Computed values

PBEsol run on Sb_3/1T-PtSe2 (monolayer), lowest form found, unreacted with the surface (remark: the same calculation in r2SCAN+rVV10 missed its lab check; the intact adatom is only metastable) finished: binding energy per atom against isolated adatoms (positive if bound) = 1.46 eV, energy to detach one atom as an isolated adatom = 2.10 eV
HSE06-D3(BJ)//r2SCAN+rVV10 with a ωB97M-V cluster correction run on H/Ge(111) at a coverage of one H on every top-layer Ge atom, etch step (*Ge)SiBr3 + HF(g) → *GeH + SiBr3F(g) (HF breaking the last Si-Ge back bond), 1.25 nm² cell (remark: r2SCAN+rVV10 missed its lab check on barriers) finished: activation barrier (from the adsorbed state) = 2.11 eV, transition-state energy (relative to the separated reactants) = 1.92 eV, reverse barrier (from the adsorbed products) = 2.84 eV
r2SCAN run on monoclinic hafnium dioxide in No. 14, Zr-Li pair (Zr_Hf–Li_i), charge +1, atom: Li with 5 O at 1.81 to 2.17 Å and 3 Hf at 2.43 to 2.84 Å, part of the defect finished: Bader charge of Li (ground state) = 0.83 e
ωB97X-D3(BJ) run on gaseous MnCp(CO)2(N2)⁺, doublet, cation of: dicarbonyl(cyclopentadienyl)(dinitrogen)manganese finished: Hirshfeld spin population on each carbonyl ligand = 0.00, Hirshfeld spin population on the dinitrogen ligand = 0.04
LC-ωPBE-D3(BJ)/SMD//B3LYP-D4 with no outer waters and a literature proton hydration energy run on aqueous half-reaction [WO2Cl(OH)(H2O)2] + e⁻ ⇌ [WOCl(OH)3(H2O)]⁻ (remark: the same calculation in ωB97M-V/SMD missed its lab check; the method's mean absolute error on like measurements is 0.44 V) finished: standard reduction potential vs SHE = -0.33 V
RPBE ΔSCF on r2SCAN+rVV10 geometries run on adsorbate-free Ir(111), Ti atom (bonded to 4 Br, and to 4 Ir of the surface) of intact adsorbed TiBr4, coverage 0.98 per nm² (remark: its lab check passed, but had no case like this; its calibration, in a metal, may not carry over; less sure for a transition metal in a compound) finished: core-level Ti 2p3/2 binding energy (from the Fermi level, calibrated to one measured line) = 454.99 eV
r2SCAN on PBEsol geometries run on rhodium monosilicide in No. 62, random distribution of interstitial oxygen, 12.0 per 100 lattice sites (remark: a cell changed shape, which a film might not allow) finished: rough share of the projected density of states at the Fermi level (on Si) = 11 %, rough share of the projected density of states at the Fermi level (on Rh) = 85 %, rough share of the projected density of states at the Fermi level (on O) = 4 %
RPBE ΔSCF on r2SCAN+rVV10 geometries run on bare Ru(0001), surface Ru atom (bonded to 9 Ru, and to C of the adsorbate; level with the adsorbate-free surface's top heavy atom; one of 2 alike) beside intact adsorbed Mo(C6H6)2, coverage 0.99 per nm² (remark: its lab check passed, but had no case like this; partly dissociated, with a bond stretched by over 18%; at best metastable, as a reacted form is lower) finished: core-level Ru 3d5/2 binding energy (from the Fermi level, calibrated to one measured line) = 279.69 eV, core-level Ru 3d5/2 binding-energy shift (relative to the substrate's own line) = -0.31 eV
DD-RSH-CAM run on ordered In0.5Al0.5P in No. 115, Au incorporated on the In sublattice (Au_In) finished: distance from the Au atom to its nearest neighbour, P (charge -2) = 2.46 Å, displacement of the Au atom from the lattice site (charge -2) = 0.02 Å
LC-ωPBE-D3(BJ)/SMD//B3LYP-D4 run on H3PO4-mediated Si–N bond scission by water at the SiF2-NH unit of the SiF2NH(SiH2NH)3 ring (silicon nitride cluster model, aqueous phase), 3 further explicit waters, etchant at 1 mol/L, associative path (remark: this method missed its lab check) finished: Gibbs energy of the seventh intermediate relative to the separated reactants (adduct, 25 °C) = 1.1 kJ/mol, Gibbs energy of the eighth transition state relative to the separated reactants (H transfer, 25 °C) = 4.7 kJ/mol, Gibbs energy of the eighth intermediate relative to the separated reactants (adduct, 25 °C) = -4.6 kJ/mol, Gibbs energy of the ninth transition state relative to the separated reactants (Si-N breaks, 25 °C) = 20.0 kJ/mol, Gibbs energy of the product complex relative to the separated reactants (25 °C) = -43.2 kJ/mol
PBEsol run on interstitial H at the Σ5 (310)[001] symmetric tilt grain boundary in rock-salt TiN, one solute atom per 0.57 nm² (remark: not checked against measurements) finished: Rice-Wang change in the work of separation per solute atom (negative if embrittling) (solute at its most stable site on either fracture surface) = -0.55 eV
rev-vdW-DF2 run on bare Co(0001), band of the Mo-O stretch of O bonded to two Co and Mo (one mode per cell) at the reacting site after the step MoO2Cl2 → MoOCl2* + O*, 0.8 nm² cell (remark: such values missed their lab check in r2SCAN+rVV10; the product may have lower forms) finished: harmonic wavenumber = 689 cm-1
r2SCAN run on Σ5 (210)[001] symmetric tilt coincidence-site-lattice boundary in CsCl-type NiAl with Ti occupying the Ni site, substituting for Ni 0.3 Å from the boundary plane, one solute atom per 0.73 nm² (remark: not checked against measurements) finished: segregation energy from a substitutional site in bulk NiAl (negative if bound) = -1.09 eV
RPBE on r2SCAN geometries run on Mo2C in Pbcn, Ir migration by the vacancy mechanism, on Mo's site, paired with a vacancy of Mo, axes a < c < b, rich limits set by the pure elements or spontaneous vacancies, ignoring other compounds (remark: the same calculation in r2SCAN missed its lab check; diffusion in real samples may be far faster) finished: activation energy of diffusion with equilibrium vacancies (Mo-rich) = 4.66 eV, activation energy of diffusion with equilibrium vacancies (C-rich) = 4.39 eV
r2SCAN run on α-quartz SiO2 in P3221, B on Si's site next to interstitial Cu, net spin 1 μB at charge -1 and 0 μB at charge -2, in a metastable form at charge -1 (remark: it has rearranged away from the named sites; one charge is never the lowest (negative U); such values missed their lab check) finished: emission width at 0 K (electron capture at charge -1) = 0.54 eV, emission width at 0 K (hole capture at charge -2) = 0.53 eV
r2SCAN+rVV10 on rev-vdW-DF2 geometries run on bare Ti(0001) substrate, ordered monolayer of the thiol C4H10S (R-SH → RS* + ½ H2, R = butyl) (remark: this kind of calculation missed its lab check; r2SCAN+rVV10's magnetism here may be an artefact; at one density or more, without spin, though the layer may be magnetic) finished: packing density with the lowest energy per molecule (out of 3.85, 4.49 and 5.39) = 3.85 molecules/nm²
r2SCAN+rVV10 + harmonic transition-state theory on rescaled r2SCAN geometries and vibrations run on titanium monocarbide in No. 225, F interstitial migration, at rest F takes a site of C and pushes that atom out (remark: not checked against measurements; one saddle of the network is mostly a move of host atoms, with an assumed prefactor; a lower path may have been missed; most of the impurity would be trapped at vacancies, so a measured diffusivity would be lower) finished: log10 of the diffusivity in m²/s (100 °C) = -70.8, log10 of the diffusivity in m²/s (400 °C) = -42.4, log10 of the diffusivity in m²/s (800 °C) = -28.9, activation energy of diffusion (Arrhenius slope at 400 °C) = 4.80 eV, log10 of the diffusion prefactor D0 in m²/s (400 °C) = -6.4
HSE06 run on β-trisilicon tetranitride in No. 176, As incorporated on the Si sublattice (As_Si), charge -3, As relaxed off the site, like an interstitial beside a vacancy finished: distance from As to N (the nearest N among the neighbors of As and of its starting site) = 1.93 Å, stretching force constant between As and N (the nearest N among the neighbors of As and of its starting site) = 13.2 eV/Å², distance from As to N (the 2nd nearest N among the neighbors of As and of its starting site) = 1.95 Å, stretching force constant between As and N (the 2nd nearest N among the neighbors of As and of its starting site) = 8.6 eV/Å², distance from As to Si (the nearest Si among the neighbors of As and of its starting site) = 2.43 Å, stretching force constant between As and Si (the nearest Si among the neighbors of As and of its starting site) = 3.3 eV/Å²
ωB97M-V//r2SCAN+rVV10 run on hydroxylated monoclinic ZrO2(001) (7.5 bridging OH per nm²) with adsorbed CF2, coverage 0.93 per nm², reacted: split into CF (on O and Zr) and F (on Zr), 1 C-F bond opened (remark: not checked against measurements; other products may be lower) finished: reactive adsorption energy from the gas (negative if exothermic) = -2.83 eV
LAK on r2SCAN geometries run on In-Ga-Zn oxide (amorphous, 2:3:1 metal atomic ratio), O atom (bonded to 2 In, 1 Ga and 1 Zn; 2.67 Å from the defect) at interstitial H (charge -1; as a hydroxyl; nearest metals Ga at 2.1 Å, Ga at 2.3 Å, In at 2.4 Å, Zn at 2.7 Å and Zn at 3.2 Å) (remark: such values missed their lab check; a learned potential made the glass; the structure isn't a minimum in HSE06; metals trap two of the electrons, and in HSE06 such forms are almost never as stable as charge +1) finished: quadrupole coupling C_Q of ¹⁷O = 3.25 MHz
r2SCAN+rVV10 run on a shorted capacitor of polar (Pca21) Hf0.5Zr0.5O2 (001) between Au(111) electrodes, 8 cation planes thick, ordered alloy, fcc Au strained to fit the film, abrupt single-domain model, polarization counted from cubic fluorite, polarized from bottom to top, with one O moved from the film's outermost layer into the electrode at the top interface, one per 79 Å², neutral cell, planes counted from the interface that the polarization points away from (remark: not checked against measurements; an electrode reconstructed; the defect may be spread over several sites) finished: density of states at the Fermi level in cation plane 1 = 0.011 per eV per cation, density of states at the Fermi level in cation plane 2 = 0.00088 per eV per cation, density of states at the Fermi level in cation plane 3 = 5.9e-05 per eV per cation, density of states at the Fermi level in cation plane 4 = 7e-06 per eV per cation, density of states at the Fermi level in cation plane 5 = 2.4e-05 per eV per cation, density of states at the Fermi level in cation plane 6 = 0.00026 per eV per cation
r2SCAN run on Y3Al5O12 garnet, interstitial Cr (Cr_i) (remark: this charge state isn't settled) finished: distance from the Cr atom to its nearest neighbour, O (charge 0) = 1.99 Å
r2SCAN run on 2H-aluminium nitride, Ga-vacancy pair (Ga_Al–V_Al), charge -3, atom: Ga with 4 N at 1.85 to 2.00 Å, part of the defect finished: Bader charge of Ga (ground state) = 1.59 e
LAK on r2SCAN geometries run on amorphous GaZnO_x (Ga/Zn = 5/1), Zn atom (bonded to 4 O; 3.14 Å from the defect) at interstitial H (charge +1; as a hydroxyl; nearest metals Ga at 2.3 Å, Zn at 2.3 Å, Ga at 2.6 Å, Ga at 2.7 Å and Ga at 2.8 Å) (remark: such values missed their lab check; a learned potential made the glass; includes a lasting rearrangement of the glass) finished: quadrupole coupling C_Q of ⁶⁷Zn = 13.1 MHz